| formula | symmetry | case | theory | remark | result |
|---|---|---|---|---|---|
| NiAg<sub>2</sub>Sr<sub>2</sub>O<sub>2</sub>Se<sub>2</sub>(100) surface | I4/mmm | 7.9 Å film | HISS | doubtful | calculated VBM–CBM gap 1.02 eV |
| HfCu<sub>2</sub>S<sub>3</sub> | P2<sub>1</sub>/m | - | HSE06 | - | unit-cell edge length a 6.271 Å; lattice constant b 3.692 Å; unit-cell parameter c 10.21 Å; density 5.664 g/cm³; mean nearest-neighbor separation 2.322 Å; conventional unit-cell parameter β 94.57 degrees |
| AgCa<sub>2</sub> | - | (10-10) thin film, about 7 Å thick | HSE06 | - | density of states within about 0.2 eV of the Fermi energy 0.726 states/eV per atom |
| ordered W<sub>0.5</sub>Mo<sub>0.5</sub>Si | P4mm | Ta<sub>Mo</sub>, 1 in 8 | HSE12s | - | density of states within about 0.4 eV of the Fermi energy 0.255 states/eV per atom |
| CuAg<sub>3</sub>(11-20) surface | P-6m2 | 8.4 Å film | r2SCAN+D4 | - | work function φ 4.13 eV |
| MoSeTe | P63mc | sheet, 1 layer | HSE06 | doubtful | conduction band minimum below the vacuum level 4.12 eV |
| RuPd3Si2Ge2 | Pm | - | PBEsol | - | density of states within about 0.4 eV of the Fermi energy 0.297 states/eV per atom; ΔH<sub>mix</sub> relative to RuPd<sub>3</sub>Ge<sub>4</sub> (Pm) and RuPd<sub>3</sub>Si<sub>4</sub> (Pm) 22.05 meV/atom |
| GaV<sub>4</sub>Ta<sub>4</sub>Ge<sub>3</sub> | P2/m | - | PBEsol | - | calculated VBM–CBM gap 0.00 eV |
| SrPd6Sb4 | P-6m2 | neutral Pd-on-Sb antisite (9-fold site), 33-atom cell | LDA | - | density of states within about 0.4 eV of the Fermi energy 0.551 states/eV per atom |
| ZnLa<sub>2</sub>N<sub>2</sub> | I4/mmm | P<sub>N</sub>, 1 in 10 | PBEsol | - | substitution energy 0.82 eV |
| orthorhombic gersdorffite (nickel arsenic sulfide) | - | (010) face, 5.6 Å film | HSE06 | - | work function φ 4.92 eV |
| PtRb<sub>2</sub>Te<sub>2</sub>(100) surface | Immm | 8.0 Å film | BEEF-vdW | - | work function φ 3.55 eV |